Within r2SCAN shifted to the HSE06 gap, rhombohedral O₁₆Pb₇Sr₂ [R3̄, #148] is found to have a refractive index at long wavelengths of 2.43, an electronic permittivity of 5.93, a refractive index at 589 nm of 2.59, a birefringence at long wavelengths of 0.031, a birefringence at 589 nm of 0.151 and an onset of direct absorption at 1 per μm of 1.28 eV.